DFT results

crystal & space group & method & result \\
\hline
ScAu8Zn4 & I4/mmm & r2SCAN & stiffness coefficient c$_{11}$ 158 GPa; stiffness coefficient c$_{12}$ 101 GPa; stiffness coefficient c$_{13}$ 76.8 GPa; stiffness coefficient c$_{33}$ 124 GPa; stiffness coefficient c$_{44}$ 21.4 GPa; stiffness coefficient c$_{66}$ 30.6 GPa \\
AlMnLa3Se7 & P63, hexagonal & r2SCAN+rVV10 & stiffness coefficient c$_{11}$ 95.0 GPa; stiffness coefficient c$_{12}$ 30.8 GPa; stiffness coefficient c$_{13}$ 45.1 GPa; stiffness coefficient c$_{33}$ 61.3 GPa; stiffness coefficient c$_{44}$ 32.8 GPa \\
scandium iron germanide (ScFeGe) & P-62m & r2SCAN & stiffness coefficient c$_{11}$ 201 GPa; stiffness coefficient c$_{12}$ 58.7 GPa; stiffness coefficient c$_{13}$ 66.5 GPa; stiffness coefficient c$_{33}$ 216 GPa; stiffness coefficient c$_{44}$ 77.5 GPa \\
Ti$_6$BP$_2$ & P-62m & r2SCAN & stiffness coefficient c$_{11}$ 339 GPa; stiffness coefficient c$_{12}$ 99.0 GPa; stiffness coefficient c$_{13}$ 95.6 GPa; stiffness coefficient c$_{33}$ 276 GPa; stiffness coefficient c$_{44}$ 129 GPa \\
TiSiS & P4/nmm & r2SCAN & stiffness coefficient c$_{11}$ 284 GPa; stiffness coefficient c$_{12}$ 82.9 GPa; stiffness coefficient c$_{13}$ 72.5 GPa; stiffness coefficient c$_{33}$ 223 GPa; stiffness coefficient c$_{44}$ 91.0 GPa; stiffness coefficient c$_{66}$ 130 GPa \\
double perovskite Sr$_2$CaIrO$_6$ & - & r2SCAN & stiffness coefficient c$_{46}$ 5.1 GPa \\
VSb3(PO4)6 & P1 & r2SCAN+U & stiffness coefficient c$_{11}$ 130 GPa; stiffness coefficient c$_{12}$ 16.7 GPa; stiffness coefficient c$_{13}$ 51.0 GPa; stiffness coefficient c$_{22}$ 131 GPa; stiffness coefficient c$_{23}$ 50.6 GPa; stiffness coefficient c$_{33}$ 113 GPa \\
Pt2SeS3 & C2/m & r2SCAN+rVV10 & stiffness coefficient c$_{44}$ 34.3 GPa; stiffness coefficient c$_{55}$ 41.6 GPa; stiffness coefficient c$_{66}$ 31.9 GPa; stiffness coefficient c$_{15}$ -29.0 GPa; stiffness coefficient c$_{25}$ -19.2 GPa; stiffness coefficient c$_{35}$ -38.5 GPa \\